Simulation summary

crystal & symmetry & system & experimental value & functional & remark & result \\
\hline
TiWSi$_4$ & F222 & - & - & DFT (PBEsol) & - & minimum optical phonon frequency ω$_{min}$ at the Γ point (imaginary modes negative) 183.1 cm^-1; λ$_{ep}$ 0.275; mean free path of electrons at room temperature 9.336 nm \\
SrSnHgO2Br2 & Cm & - & - & MACE-MPA-0 (machine-learned potential) & - & formation energy per atom -1.56 eV/atom \\
SrCoO6Br & P312 & +1% uniaxial strain along [0001], other dimensions held & - & DFT (r2SCAN) & - & minimum optical phonon frequency ω$_{min}$ at the Γ point (imaginary modes negative) 121.9 cm^-1; direction-averaged optical dielectric constant 5.099; directionally averaged long-wavelength refractive index 2.258 \\
BaSrAg$_2$P$_2$ & P$\bar{3}$m1 & - & - & DFT (r2SCAN) & - & lattice parameter a 4.455 angstrom; unit-cell parameter c 8.623 angstrom; crystal density 5.632 g/cc; mean nearest-neighbour (NN) spacing 2.830 angstrom \\
scheelite-type SrMoO$_4$ & - & +4.5% biaxial strain in the (100) plane, other dimensions held & - & DFT (r2SCAN) & - & strain energy 26.42 meV atom⁻¹; mean in-plane stress (negative in compression) 5.742 GPa \\
LaIn3 & I4/mmm & - & - & HSEsol & - & DOS within ~0.2 eV of E$_F$ 0.607 states/eV per atom; avg. Fermi velocity v$_F$ 6.329 10⁵ m/s \\
MgAu3B & Amm2 & on the lattice of MgRh3B & - & TM & - & DOS within ~0.2 eV of E$_F$ 0.455 states/eV per atom \\
Ni$_2$RhAl & P4/mmm & - & - & DFT (PBEsol) & - & total magnetic moment per atom 0.14 Bohr magnetons per atom \\
YTaN$_2$O & Ima2 & - & - & DFT (r2SCAN) & - & minimum optical phonon frequency ω$_{min}$ at the Γ point (imaginary modes negative) 81.62 cm^-1; direction-averaged optical dielectric constant 8.515; directionally averaged long-wavelength refractive index 2.918 \\
Cd2HgSSe2 & Cmc21 & - & - & WC & - & V/N 27.4 A^3/atom \\
ZnO2 & Pa-3 & +3% biaxial strain in the (001) plane & - & DFT (r2SCAN) & without LO-TO splitting & highest optical phonon frequency at Γ 866 cm^-1 \\
Cd2Zn3O5 & R3m & - & Cd0.4Zn0.6O (alloy, wurtzite, P63mc): optical gap = 2.95 eV (direct, electrodeposited polycrystalline film, optical transmission) & TASK & - & theoretical energy band gap 0.83 eV \\
GeTiO4 & Cmmm & - & - & PET-OMAD-S+D3(BJ) (machine-learned potential) & - & V/N 9.8 A^3/atom \\
Mg4NiRh & Cmmm & -3% biaxial strain in the (010) plane & - & hybrid DFT (HSE06) & - & DOS within ~0.2 eV of E$_F$ 0.230 states/eV per atom; strain energy 13.34 meV atom⁻¹; mean in-plane stress (negative in compression) -4.567 GPa \\
InGaB2N4 & I-42m & +0.8% uniaxial strain along [001] & - & DFT (r2SCAN) & - & lattice parameter a 4.077 angstrom; unit-cell parameter c 8.905 angstrom; crystal density 5.881 g/cc; mean nearest-neighbour (NN) spacing 1.751 angstrom; d$_{min}$(B–first shell) 1.666 angstrom; maximum first-shell B–neighbour separation r$_{max}$ 1.666 angstrom \\
Ge2GaSbSe5 & R3m & - & - & rVV10 & - & V/N 25.4 A^3/atom \\